Calculated properties

* Au1 Ir1 Rh1 Zn3 Zr3 (P3, #143): r2SCAN+SOC density of states within about 0.4 eV of the Fermi level 0.575 states/eV per atom